We ran ωB97X-D3(BJ) on gaseous SiF3(hfac)⁻ (doublet, anion of: trifluoro(hexafluoroacetylacetonato)silane) and found that its Hirshfeld spin population on the hexafluoroacetylacetonato ligand is 0.98.